DFT results

Crystal	Theory	Remark	ρ [g/cm³]	Elastic modulus (E) [GPa]	Average coordination number of the cations	Average nearest-neighbor bond length [Å]	ΔE_form [eV/atom]
glassy (Al2O3)0.437(Nb2O5)0.244(HfO2)0.235(SiO2)0.084	r2SCAN+rVV10	a learned potential made the glass	4.656	121	5.14	1.905	-3.14